According to DFT (r2SCAN), Mn4TaZr [R3m, No. 160] has a sizes of spin moments (with spin-orbit coupling, Zr) of 0.41 μB, a sizes of spin moments (with spin-orbit coupling, Ta) of 0.66 μB and a net spin moment (with spin-orbit coupling) of 4.64 μB per formula unit.
According to r²SCAN+rVV10, ordered Rb1.5Li0.5PaTe3 [C2/m, No. 12] has a sizes of spin moments (with spin-orbit coupling, Pa) of 0.98 μB.
According to r²SCAN+U+rVV10, FrTlMnCl4 [P21/m] has a sizes of spin moments (with spin-orbit coupling, Mn) of 4.28 μB.
According to r²SCAN+rVV10, PuRb2Br4Cl2 [C2/m, No. 12] has a sizes of spin moments (with spin-orbit coupling, Pu) of 3.69 μB.
According to DFT (r2SCAN), PtPd2V [P21/m, No. 11] has a sizes of spin moments (with spin-orbit coupling, V) of 1.18 μB.
At the DFT (r2SCAN) level, PtVTa2 [P42/mmc, No. 131] shows a sizes of spin moments (with spin-orbit coupling, V) of 1.48 μB.
At the DFT (r2SCAN) level, OsRb4O4 [C2/m, No. 12] shows a sizes of spin moments (with spin-orbit coupling, Os) of 0.78 μB.
At the r²SCAN+rVV10 level, MnTa2Se5 [Cmcm] shows a sizes of spin moments (with spin-orbit coupling, Mn) of 3.61 μB, a sizes of spin moments (with spin-orbit coupling, Ta) of 0.30 μB and a net spin moment (with spin-orbit coupling) of 3.08 μB per formula unit.
According to r²SCAN+rVV10, PuBaTl2Cl8 [P2/m, No. 10] has a sizes of spin moments (with spin-orbit coupling, Pu) of 3.83 μB and a net spin moment (with spin-orbit coupling) of 3.86 μB per formula unit.
According to r²SCAN+rVV10, NpRb2S3 [C2/m, No. 12] has a sizes of spin moments (with spin-orbit coupling, Np) of 2.80 μB.
At the DFT (r2SCAN) level, IrFe4 [I4/m, No. 87] shows a sizes of spin moments (with spin-orbit coupling, Fe) of 2.93 μB, a sizes of spin moments (with spin-orbit coupling, Ir) of 0.75 μB and a net spin moment (with spin-orbit coupling) of 11.95 μB per formula unit.
According to r²SCAN+U, RaLaNiRuO6 [I-4] has a sizes of spin moments (with spin-orbit coupling, Ni) of 1.70 μB, a sizes of spin moments (with spin-orbit coupling, Ru) of 1.52 μB and a sizes of spin moments (with spin-orbit coupling, O) of 0.14 μB.